Simulation summary

| Compound | System | Theory | Remark | Thermochemical threshold energy at 0 K [eV] |
|---|---|---|---|---|
| gas-phase dissociative ionization e⁻ + AlH2(OiPr) → AlH(OiPr) + H⁺ + 2 e⁻ | - | B2GP-PLYP-D3(BJ)//ωB97X-D3(BJ) | not checked against measurements | 17.08 |
| gas-phase ion-pair formation e⁻ + tBuCl → tBu⁺ + Cl⁻ + e⁻ | parent molecule: tert-butyl chloride | r2SCAN-D4//ωB97X-D3(BJ) | not checked against measurements | 6.59 |
| gas-phase DI process e⁻ + Ru(CO)5 → 2e⁻ + Ru(CO)4⁺ + CO | - | B2GP-PLYP-D3(BJ)//ωB97X-D3(BJ) | not checked against measurements | 9.21 |
| gas-phase dissociative ionization e⁻ + AlMeBr2 → AlMeBr⁺ + Br + 2 e⁻ | - | ωB97M-V//ωB97X-D3(BJ) | not checked against measurements | 11.10 |
| gas-phase dissociative electron attachment e⁻ + SeEtCl → SeEt + Cl⁻ | - | ωB97M-V//ωB97X-D3(BJ) | not checked against measurements | -0.91 |
| gas-phase dissociative ionization e⁻ + Zr(NEtMe)2 → Zr(NEtMe)⁺ (rearranged) + NEtMe + 2 e⁻ | - | r2SCAN-D4//ωB97X-D3(BJ) | not checked against measurements; a ground state's spin is unsure | 9.23 |
| gas-phase dissociative electron attachment e⁻ + Si(CH2Ph)F3 → Si(CH2Ph)F2⁻ + F | - | r2SCAN-D4//ωB97X-D3(BJ) | not checked against measurements | 5.07 |
| gas-phase dissociative electron attachment e⁻ + PO(OMe)2 → PO(OMe) + OCH3⁻ | - | r2SCAN-D4//ωB97X-D3(BJ) | not checked against measurements | 0.56 |
| gas-phase dissociative ionization e⁻ + Si(allyl)(OMe)3 → Si(allyl)(OMe)2 + OCH3⁺ (rearranged) + 2 e⁻ | - | r2SCAN-D4//ωB97X-D3(BJ) | not checked against measurements | 12.10 |
| electron-attachment-induced cleavage of vapor-phase NHCl2 into neutral NCl2 and the atomic hydrogen anion | - | ωB97M-V//ωB97X-D3(BJ) | not checked against measurements | 2.62 |
| gas-phase dissociative electron attachment e⁻ + GaCl2(StBu) → GaCl2⁻ + StBu | - | r2SCAN-D4//ωB97X-D3(BJ) | not checked against measurements | 0.29 |
| gas-phase dissociative ionization e⁻ + SiMe2F → SiMe2 + F⁺ + 2 e⁻ | - | CCSD(T)//ωB97X-D3(BJ) | not checked against measurements | 22.81 |
| electron-induced dipolar dissociation of gaseous GeH3(CF3) into H⁻ and GeH2(CF3)⁺ | - | PBE0-D3(BJ)//ωB97X-D3(BJ) | not checked against measurements | 11.29 |
| gas-phase dissociative ionization e⁻ + ZnCl(iPr-amd) → ZnCl + iPr-amd⁺ (rearranged) + 2 e⁻ | iPr-amd: N,N'-diisopropylacetamidinato | ωB97M-V//ωB97X-D3(BJ) | not checked against measurements | 9.31 |
| gas-phase dissociative electron attachment e⁻ + ZrCp(NH2)3 → Zr(NH2)3 + Cp⁻ | - | PBE0-D3(BJ)//ωB97X-D3(BJ) | not checked against measurements | 2.25 |
| the gas-phase dissociative ionization e⁻ + InHF2 → InF2⁺ + H + 2 e⁻ | - | ωB97M-V//ωB97X-D3(BJ) | not checked against measurements | 11.93 |
| the gas-phase dissociative electron attachment e⁻ + n-C4F9 → C2F5⁻ + C2F4 | parent molecule: nonafluorobutyl radical | r2SCAN-D4//ωB97X-D3(BJ) | not checked against measurements | -0.05 |
| dissociative ionization of gaseous InHBr2 into InBr2 + H⁺ + 2 e⁻ by electron impact | - | B2GP-PLYP-D3(BJ)//ωB97X-D3(BJ) | not checked against measurements | 16.23 |
| gas-phase dissociative ionization e⁻ + 1,3-C4F6 → CF2CFCCF2⁺ + F + 2 e⁻ | parent molecule: hexafluoro-1,3-butadiene | r2SCAN-D4//ωB97X-D3(BJ) | - | 12.75 |
| gas-phase ion-pair formation e⁻ + Ni(CO)(PMe3) → Ni(PMe3)⁻ (as loosely held pieces) + CO⁺ + e⁻ | - | PBE0-D3(BJ)//ωB97X-D3(BJ) | not checked against measurements; the double hybrid and the other functionals disagree | 16.02 |
| dissociative ionization of gaseous IrOBr4 into IrBr4 + O⁺ + 2 e⁻ by electron impact | - | r2SCAN-D4//ωB97X-D3(BJ) | not checked against measurements; a ground state's spin is unsure | 17.18 |
| the gas-phase dissociative ionization e⁻ + Zn(acac)2 → Zn(acac)⁺ + acac + 2 e⁻ | acac: acetylacetonato | B2GP-PLYP-D3(BJ)//ωB97X-D3(BJ) | not checked against measurements | 11.19 |
| dissociative ionization of gaseous NiHBr into NiBr + H⁺ + 2 e⁻ by electron impact | - | r2SCAN-D4//ωB97X-D3(BJ) | not checked against measurements | 16.25 |
| the gas-phase dissociative electron attachment e⁻ + GeH2(SiH3) → GeH2 + SiH3⁻ | - | PBE0-D3(BJ)//ωB97X-D3(BJ) | not checked against measurements | 0.84 |